Computed values

## Rh₆MgSi₄ (P6̄m2)
r²SCAN results
mean Bader basin volume (Mg): 6.2 Å³
mean Bader basin volume (Rh): 17.5 Å³
mean Bader basin volume (Si): 10.8 Å³

## Tm₂DyRb₃O₆ (C2/m)
r²SCAN results
volume: 17 Å³/atom

## BiAu₃Mg₄ (R3̄m)
r²SCAN results
unscreened plasma energy of free electrons: 6.18 eV
lowest plasmon: 10.53 eV
plasmonic quality −ε1/ε2 at 633 nm: 1.2
sunlight absorbed by an opaque piece: 24 %
daylight through a 10 nm film: 24 %
width of hyperbolic range: 0.00 eV

## In₃LaTe₄ (R3̄m)
r2SCAN+rVV10 results
mean interband ε2 from 800 to 2500 nm: 16

## Bi₂RhSc₆ (P6̄2m)
r²SCAN results
elastic constant (C11): 127 GPa
elastic constant (C12): 52.3 GPa
elastic constant (C13): 50.9 GPa
elastic constant (C33): 109 GPa
elastic constant (C44): 48.1 GPa

## Ca₅Ge₂Bi (I4/mcm)
r²SCAN results
remark: metallic, and in good metals electrons carry most of the heat
bulk over shear modulus: 1.26
longitudinal sound speed: 4.57 km/s
transverse sound speed: 2.84 km/s
mean sound speed: 3.13 km/s
Debye temperature: 304 K
minimum lattice thermal conductivity: 0.61 W/(m K)

## CaAu6Sn2 (P4/mmm)
r²SCAN results
states at the Fermi level: 0.29 per eV per atom

## ZnAgCuSc (F4̄3m)
r²SCAN results
volume: 16 Å³/atom

## AlCuIrNb (F4̄3m)
r²SCAN results
electrons per atom (filled shells, Nb 4d): 4.3
band centre from the valence band top (filled shells, Nb 4d): -3.01 eV
electrons per atom (filled shells, Ir 5d): 8.0
band centre from the valence band top (filled shells, Ir 5d): -3.52 eV
electrons per atom (filled shells, Cu 3d): 9.7
band centre from the valence band top (filled shells, Cu 3d): -3.16 eV

## BeAgAsO₄ (I4̄)
r²SCAN results
hole mass (in the ab plane): 2.4 m_e
hole mass (along c): 16 m_e

## GaMg₃Sc₄ (P4/mmm)
r²SCAN results
energy of formation: -0.2 eV/atom

## TiAl₂Ca₃O₈ (P2₁)
r²SCAN results
nearest neighbours (Al–O): 1.74 Å
nearest neighbours (Ti–O): 1.85 Å
nearest neighbours (Ca–O): 2.27 Å

## SnNi₂Sc (P6₃/mmc)
r²SCAN results
states at Fermi level with spin-orbit coupling: 0.57 per eV per atom

## Al₄ZnCa₃O₁₀ (Pca2₁)
r²SCAN results
bulk over shear modulus: 1.75
longitudinal sound speed: 7.49 km/s
transverse sound speed: 4.27 km/s
mean sound speed: 4.74 km/s
Debye temperature: 604 K
minimum lattice thermal conductivity: 1.6 W/(m K)

## NpZnBaO₅ (C2/c)
r²SCAN results
electron mass (at 2° from c): 1.7 m_e
electron mass (along b): 7.8 m_e
electron mass (at 2° from the normal to the bc plane): 9.0 m_e

## Au₄Pt₃La₂ (Fmmm)
r²SCAN results
width of hyperbolic range: 0.00 eV
mean interband ε2 from 800 to 2500 nm: 38

## RbCuIrCl6 (C2)
r2SCAN+rVV10 results
mean electron mass: 20.00 m_e

## SnPuRbI₆ (P312)
r2SCAN+rVV10 results
volume: 47 Å³/atom

## C16H28N2O5 (P1)
r2SCAN+rVV10 results
bulk modulus: 13 GPa

## CdCs₂I₂Cl₂ (I4/mmm)
r2SCAN+rVV10 results
distance to the next valence band: 0.00 eV

## FeAsO₄ (P3₁21)
r2SCAN+U results
electrons per atom (filled shells, O 2p): 5.0
band centre from the valence band top (filled shells, O 2p): -2.29 eV

## Ir₂CoScB (P4/mmm)
r²SCAN results
absorption of a small sphere in water (400 to 700 nm): 8.6 μm²/μm³
absorption of a small sphere in water (700 to 1350 nm): 4.0 μm²/μm³

## TaMn (Pm-3m)
r²SCAN results
elastic constant (C11): 505 GPa
elastic constant (C12): 129 GPa
elastic constant (C44): 100 GPa

## AgBaF₄ (Cmcm)
r²SCAN results
states at the Fermi level per eV per atom of its element (Ag 4d): 0.85
states at the Fermi level per eV per atom of its element (Ba 5d): 0.007
states at the Fermi level per eV per atom of its element (F 2p): 0.16